Simulation summary

Compound	Space group	System	Method	Remark	Surface formation energy [J/m2]
zircon-type ZrSiO4 (110)	-	-	r²SCAN	-	1.41
Al1 As1 Cd1 Ge3 S1 Si3 (11-23)	R3m	-	r²SCAN	may be polar	1.07
Al1 Cu3 Ge1 S5 (011)	P1	-	r²SCAN	may be polar	0.53
beta-CrO(OH)	Pmn21	(001) slab	r2SCAN+U	-	1.33
Li2YScSe2S2	R-3m	(01-15) surface	r²SCAN	-	0.58
Cu2 Mg1 Sn1 (10-11)	P63/mmc	-	r²SCAN	-	0.77
Sc2Si2O7	P43212	(101) surface	r2SCAN+rVV10	-	1.43
Mg2 O12 Zr5 (111)	P-1	-	r²SCAN	-	0.95
Be1 S1 (301)	P42/mnm	-	r2SCAN+rVV10	-	0.69
Al2 Ge1 N4 Zn1 (111)	I-42m	-	r²SCAN	may be polar	2.69
Ca2HgGe	Fm-3m	(331) surface	r²SCAN	-	0.73
As6 Cd3 Mg1 Sb2 (111)	P1	-	r2SCAN+rVV10	may be polar	0.66
Ga7 H1 Li1 N7 (10-10)	P3m1	-	r²SCAN	may be polar	1.77
Cs2RbHf3Ge3SbO16	Cm	(021) surface	r²SCAN	-	0.81
Cr1 Li1 O6 Se2 (10-11)	P3	-	r2SCAN+U	may be polar	0.70
Pd2 Sn1 Sr1 (10-14)	R-3m	-	PBEsol	-	0.72